First-principles data

ScMn2Co9 in R-3m | r²SCAN | field gradient Vzz (Sc) 3.24 ×10²¹ V/m² | field gradient's asymmetry (Sc) 0.00 | quadrupole coupling size (Sc) 17.2 MHz | highest NQR line (Sc) 3.69 MHz | field gradient Vzz (Mn) 0.69 ×10²¹ V/m² | field gradient's asymmetry (Mn) 0.00